First-principles data

r2SCAN+rVV10//rev-vdW-DF2 run on Ir(CO)* → Ir* + CO* on the Ir(211) surface (remark: the same calculation in rev-vdW-DF2 missed its lab check) finished: activation barrier from the adsorbed reactant = 0.46 eV
PBEsol on HSE06 geometries run on wurtzite GaN [P6_3mc, hexagonal], P substitutional on N, charge +1, spin 1/2, about C1 symmetry, nucleus: Ga with 3 N at 1.93 Å and 1 P at 2.23 Å, 2.23 Å from the atom with the most spin (remark: the isotropic part lacks core polarization) finished: isotropic ⁶⁹Ga hyperfine coupling a = -26.9 MHz, axial ⁶⁹Ga hyperfine coupling b (A∥ = a + 2b) = -1.51 MHz
rev-vdW-DF2 on r2SCAN+rVV10 geometries run on amorphous SiBCN network in which 8% of the atoms are hydrogen (simulation cell Si28B24N54C8H10), reaction Si-C + HF → Si-F + H-C of one molecule with one Si-C bond, for one representative 1.9 Å Si–C bond, attacked Si coordinated by 3 N and 1 C, leaving C by 2 B and 2 Si, at 99°, 107° and 119° to the breaking bond (remark: the same calculation in r2SCAN+rVV10 missed its lab check on reaction energies; the glass is a bond-switching model; other bonds change too; this glass's gap and easiest reactions may be those of defects; the molecule splits at another bond first) finished: reaction energy (from the free gas and the empty glass, negative if favourable) = -0.19 eV
LC-ωPBE-D3(BJ)/SMD//B3LYP-D4 with no outer waters and a literature proton hydration energy run on aqueous half-reaction [RuF2(H2O)4]²⁺ + e⁻ ⇌ [RuF2(H2O)4]⁺ (remark: the same calculation in ωB97M-V/SMD missed its lab check; the method's mean absolute error on like measurements is 0.44 V) finished: standard reduction potential vs SHE = 1.70 V
optB88-vdW//rev-vdW-DF2 run on *Ta(CH3O)3 → *Ta(CH3O)2 + *CH3O on the Si-terminated (10-12) facet of TaSi2 (remark: this method puts whole depositions too far uphill; the surface itself rearranges) finished: reaction energy (each species adsorbed separately) = -0.24 eV
r²SCAN run on ZB InAs, Se substitutional on As, defect charge of +1 (remark: the host's gap nearly or wholly closes in this functional) finished: stretching force constant between Se and In (the 4 nearest In) = 2.6 eV/Å²
r²SCAN run on Pca21-phase HfO2 doped with 6.25% Y and 6.25% Sc (cation-site basis) and containing 3.12% compensating O vacancies (O-site basis), fully relaxed, single Hf28Y2Sc2O62 SQS finished: mean static permittivity (at fixed strain) = 21.6, static permittivity along the long axis a (at fixed strain) = 19.3, static permittivity along b (at fixed strain) = 22.2, static permittivity along the polar axis c (at fixed strain) = 23.4
HSE06 run on C [Fd-3m], Mg on C's site, in its lowest form at each charge finished: relaxation volume (charge -1, Fermi level at the valence band top) = 10.8 Å³, relaxation volume (charge -1, Fermi level at the conduction band bottom) = 10.0 Å³, slope of the formation energy with tensile biaxial strain in the (001) plane (charge -1, Fermi level at the valence band top) = -559 meV/%, slope of the formation energy with tensile strain under uniaxial stress along [110] (charge -1, Fermi level at the valence band top, minimum over orientations) = -305 meV/%, slope of the formation energy with tensile strain under uniaxial stress along [110] (charge -1, Fermi level at the valence band top, maximum over orientations) = -249 meV/%
rev-vdW-DF2//r2SCAN+rVV10 run on Si0.5Ge0.5(100) (2×1) reconstruction with one H on each atom of the dimers, etch step (*Ge)2(*GeH)SiH + HF(g) → (*Ge)2SiHF + *GeH2 (HF breaking the Si-Ge dimer bond), reactant-state bonds at one Si centre: r(Si–H) = 1.49 Å, r(Si–Ge) = 2.38/2.39/2.44 Å, cell area = 1.22 nm² (remark: r2SCAN+rVV10 missed its lab check on barriers; one random arrangement of the alloy) finished: activation barrier (from the adsorbed state) = 1.32 eV, transition-state energy (relative to the separated reactants) = 1.14 eV, reverse barrier = 2.17 eV, overall barrier (largest rise from any state to a later one) = 1.32 eV
rev-vdW-DF2 run on reaction HF* + O* → OH* + F* on Mo(321) finished: F-H distance in the transition state (breaking bond) = 1.10 Å, H-O distance in the transition state (forming bond) = 1.30 Å, magnitude of the transition state's imaginary frequency (rigid slab) = 184 cm-1, net Bader charge on the adsorbate in the transition state = -1.26 e, zero-point correction to the forward barrier = -0.02 eV
PBEsol run on monoclinic ZrO2, space group P21/c, with Lu on 12.5% and Nb on 12.5% of cation sites, fully relaxed, single Zr24Lu4Nb4O64 SQS (remark: not checked against measurements) finished: shortest edge of the pseudocubic cell = 5.124 Å, middle edge of the pseudocubic cell = 5.211 Å, longest edge of the pseudocubic cell = 5.293 Å
r2SCAN-D4//ωB97X-D3(BJ) run on gas-phase dissociative ionization e⁻ + RhCp(thf) → Rh(thf)⁺ + Cp + 2 e⁻, thf: tetrahydrofuran (remark: not checked against measurements) finished: thermochemical threshold energy at 0 K = 9.48 eV